Computed values

[DFT (r2SCAN)] CuNiSc2 (P4/mmm), (102) surface, nonmagnetic calculation: electron work function = 3.49 eV